DFT results

formula & space group & system & theory & remark & result \\
\hline
cubic Mo & Im$\bar{3}$m & iron on the molybdenum sublattice at the γ$_{us}$ configuration for (112) slip by 1/2[11$\bar{1}$] & r²SCAN & - & magnetic moment of Fe (on the site nearest the fault plane) 2.69 μB; magnetic moment of Fe (far from the fault) 2.88 μB \\
gaseous CrS2⁻ & - & quartet, anion of: chromium disulfide & ωB97X-D3(BJ) & - & Cr-S distance (center to ligand) 2.096 Å; S-Cr-S angle 171 degrees \\
amorphous SiO$_{2}$ surface bearing 4.1 OH groups per nm² & - & reaction [C8H17O3P]H* + RuO4 → [C8H17O3P]ORuO2(OH)* at a full inhibitor layer of octylphosphonic acid (bound by OctPO3H2 + OH* → PC8H18O3* + H2O; 4.1 per nm²), less one molecule per cell,, in-plane cell area 1.45 nm², pressure of the gas 10 Pa & transition-state theory on rev-vdW-DF2//r2SCAN+rVV10 & not checked against measurements; an unconfirmed saddle; one patch of a glass that a learned potential made; the reference layer relaxed to a lower form; the slab has a lower form; with estimated vibrations & Arrhenius activation energy of the reaction from the adsorbed state (250 °C) 1.13 eV; log10 of the rate constant of the reaction from the adsorbed state in s⁻¹ (250 °C) 1.2; log10 of the reverse rate constant in s⁻¹ (250 °C) -1.4; log10 of the reaction probability per collision (250 °C) -10.8 \\
initially bare Si(100), with buckled dimers (p(2×2)), after adsorbing 5.1 H per nm² & - & 1.18 nm² cell & r2SCAN+rVV10 & - & number of broken back bonds in the cell 0.0 \\